DFT results

* Ga3 Ge2 Zn1 Zr3 (space group P-62m): MACE-MPA-0 (machine-learned potential) formation energy -0.47 eV per atom